Calculated properties

formula	symmetry	system	method	result
ordered Ta₀.₂₅Nb₀.₇₅VAl	No. 25	+1% biaxial strain parallel to (001), zero out-of-plane strain	DFT (PBEsol)	D(E) averaged from about 0.4 eV below to about 0.4 eV above E_F 0.894 states/eV per atom; strain energy per atom 3.776 meV per atom; avg. in-plane stress (+ = tension) 3.811 GPa
CsSiO6I	P312	-	PBEsol+D3	E_f -1.47 eV atom⁻¹